Calculations on Rh(CH2CHCH2)2(CH2CHCH) adsorbed on Rh(111) with rev-vdW-DF2 yield a shortest bond from adsorbate Rh to surface Rh of 2.59 Å, a shortest bond from adsorbate C to surface Rh of 2.06 Å, a longest Rh-C bond length within the adsorbate of 2.21 Å and a longest C-C bond length within the adsorbate of 1.47 Å.